Calculated properties

DFT-r2SCAN predicts that ZrTiO4 [P1] has a largest longitudinal e of 1.00 C/m², a largest longitudinal d of 5.1 pC/N, a largest shear d of 12.8 pC/N, a size of hydrostatic d of 3.2 pC/N, a largest longitudinal g of 19.7 mV m/N and a largest thickness coupling k2 of 1.1 %.
r2SCAN+rVV10 and r2SCAN gives ZnCdSe2 [P-4m2] a largest longitudinal e of 0.18 C/m², a largest longitudinal d of 3.1 pC/N, a largest shear d of 6.1 pC/N, a size of hydrostatic d of 0.0 pC/N, a largest longitudinal g of 35.8 mV m/N and a largest thickness coupling k2 of 0.4 %.
r2SCAN+rVV10 and r2SCAN gives LiTlHPO3 [C2] a largest longitudinal e of 0.21 C/m², a largest longitudinal d of 5.5 pC/N, a largest shear d of 11.3 pC/N, a size of hydrostatic d of 0.6 pC/N, a largest longitudinal g of 55.1 mV m/N and a largest thickness coupling k2 of 0.8 %.
r2SCAN+rVV10 and r2SCAN predicts that Zn3CdTe4 [P-43m] has a largest longitudinal e of 0.01 C/m², a largest longitudinal d of 0.2 pC/N, a largest shear d of 0.4 pC/N, a size of hydrostatic d of 0.0 pC/N, a largest longitudinal g of 2.2 mV m/N and a largest thickness coupling k2 of 0.0 %.
r2SCAN+U+rVV10 and r2SCAN+U gives NiO2 [P63mc] a largest longitudinal e of 0.08 C/m², a largest longitudinal d of 3.0 pC/N, a largest shear d of 7.7 pC/N, a size of hydrostatic d of 0.0 pC/N, a largest longitudinal g of 28.9 mV m/N and a largest thickness coupling k2 of 0.0 %.
DFT-r2SCAN gives Ga2TiO5 [P21] a largest longitudinal e of 0.26 C/m², a largest longitudinal d of 2.0 pC/N, a largest shear d of 10.2 pC/N, a size of hydrostatic d of 1.2 pC/N, a largest longitudinal g of 11.8 mV m/N and a largest thickness coupling k2 of 0.2 %.
r2SCAN+U and HSE06 predicts that MoTaO4 [I4_1md] has a largest longitudinal e of 2.25 C/m², a largest longitudinal d of 14.8 pC/N, a largest shear d of 16.4 pC/N, a size of hydrostatic d of 5.8 pC/N, a largest longitudinal g of 54.6 mV m/N and a largest thickness coupling k2 of 7.5 %.
DFT-r2SCAN gives SrLi2GeS4 [I-42m] a largest longitudinal e of 0.22 C/m², a largest longitudinal d of 3.8 pC/N, a largest shear d of 15.9 pC/N, a size of hydrostatic d of 0.0 pC/N, a largest longitudinal g of 45.7 mV m/N and a largest thickness coupling k2 of 0.8 %.
r2SCAN+rVV10 and r2SCAN predicts that 3R-MoSe2 [R3m] has a largest longitudinal e of 0.54 C/m², a largest longitudinal d of 3.8 pC/N, a largest shear d of 7.7 pC/N, a size of hydrostatic d of 1.9 pC/N, a largest longitudinal g of 34.7 mV m/N and a largest thickness coupling k2 of 1.1 %.
r2SCAN+rVV10 and r2SCAN gives Ga2MgTe4 [I-4] a largest longitudinal e of 0.10 C/m², a largest longitudinal d of 2.1 pC/N, a largest shear d of 5.2 pC/N, a size of hydrostatic d of 0.0 pC/N, a largest longitudinal g of 22.9 mV m/N and a largest thickness coupling k2 of 0.2 %.
r2SCAN+rVV10 and r2SCAN predicts that HgMgSe2 [R3m] has a largest longitudinal e of 0.37 C/m², a largest longitudinal d of 9.0 pC/N, a largest shear d of 17.2 pC/N, a size of hydrostatic d of 0.6 pC/N, a largest longitudinal g of 88.0 mV m/N and a largest thickness coupling k2 of 1.9 %.
DFT-r2SCAN gives SrK2P4O12 [I-4] a largest longitudinal e of 0.21 C/m², a largest longitudinal d of 5.0 pC/N, a largest shear d of 9.2 pC/N, a size of hydrostatic d of 0.0 pC/N, a largest longitudinal g of 93.0 mV m/N and a largest thickness coupling k2 of 1.5 %.
DFT-r2SCAN gives AlBiSr2S5 [Cmc2_1] a largest longitudinal e of 0.38 C/m², a largest longitudinal d of 4.7 pC/N, a largest shear d of 11.3 pC/N, a size of hydrostatic d of 1.7 pC/N, a largest longitudinal g of 22.2 mV m/N and a largest thickness coupling k2 of 0.7 %.
DFT-r2SCAN gives Hg2AgBS4 [Pmn2_1] a largest longitudinal e of 0.64 C/m², a largest longitudinal d of 10.8 pC/N, a largest shear d of 19.4 pC/N, a size of hydrostatic d of 1.7 pC/N, a largest longitudinal g of 65.5 mV m/N and a largest thickness coupling k2 of 2.2 %.
DFT-r2SCAN predicts that Al4InCuSe8 [C2] has a largest longitudinal e of 0.16 C/m², a largest longitudinal d of 2.3 pC/N, a largest shear d of 4.8 pC/N, a size of hydrostatic d of 0.2 pC/N, a largest longitudinal g of 29.4 mV m/N and a largest thickness coupling k2 of 0.4 %.
DFT-r2SCAN predicts that BaSrSi4O4N4 [P1] has a largest longitudinal e of 0.33 C/m², a largest longitudinal d of 6.8 pC/N, a largest shear d of 11.5 pC/N, a size of hydrostatic d of 2.9 pC/N, a largest longitudinal g of 65.1 mV m/N and a largest thickness coupling k2 of 0.8 %.
r2SCAN+rVV10 and r2SCAN predicts that SnO [Pmn21] has a largest longitudinal e of 0.73 C/m², a largest longitudinal d of 65.6 pC/N, a largest shear d of 74.6 pC/N, a size of hydrostatic d of 31.8 pC/N, a largest longitudinal g of 432 mV m/N and a largest thickness coupling k2 of 23.1 %.
r2SCAN+U and HSE06 gives NiW3P6O24 [P1] a largest longitudinal e of 0.30 C/m², a largest longitudinal d of 4.2 pC/N, a largest shear d of 6.9 pC/N, a size of hydrostatic d of 1.1 pC/N, a largest longitudinal g of 48.3 mV m/N and a largest thickness coupling k2 of 0.9 %.
r2SCAN+U and HSE06 predicts that Al8CoZn3O16 [P-4m2] has a largest longitudinal e of 0.01 C/m², a largest longitudinal d of 0.0 pC/N, a largest shear d of 0.1 pC/N, a size of hydrostatic d of 0.0 pC/N, a largest longitudinal g of 0.7 mV m/N and a largest thickness coupling k2 of 0.0 %.
r2SCAN+rVV10 and r2SCAN gives MgSr2SbAs [Cmc2_1] a largest longitudinal e of 0.40 C/m², a largest longitudinal d of 9.9 pC/N, a largest shear d of 18.8 pC/N, a size of hydrostatic d of 1.3 pC/N, a largest longitudinal g of 75.6 mV m/N and a largest thickness coupling k2 of 1.9 %.
DFT-r2SCAN gives LaAsS3 [Pna2_1] a largest longitudinal e of 0.45 C/m², a largest longitudinal d of 13.2 pC/N, a largest shear d of 26.9 pC/N, a size of hydrostatic d of 2.5 pC/N, a largest longitudinal g of 71.8 mV m/N and a largest thickness coupling k2 of 1.8 %.
DFT-r2SCAN gives Cu2MgSiTeSe3 [Cm] a largest longitudinal e of 0.19 C/m², a largest longitudinal d of 3.5 pC/N, a largest shear d of 5.1 pC/N, a size of hydrostatic d of 0.6 pC/N, a largest longitudinal g of 39.0 mV m/N and a largest thickness coupling k2 of 0.4 %.
DFT-r2SCAN predicts that Cu2BeSiSe4 [I-42m] has a largest longitudinal e of 0.14 C/m², a largest longitudinal d of 1.4 pC/N, a largest shear d of 3.3 pC/N, a size of hydrostatic d of 0.0 pC/N, a largest longitudinal g of 16.5 mV m/N and a largest thickness coupling k2 of 0.2 %.
r2SCAN+U and HSE06 gives Mn4Be3Ge3O12S [P-43n] a largest longitudinal e of 0.13 C/m², a largest longitudinal d of 1.3 pC/N, a largest shear d of 2.3 pC/N, a size of hydrostatic d of 0.0 pC/N, a largest longitudinal g of 21.9 mV m/N and a largest thickness coupling k2 of 0.2 %.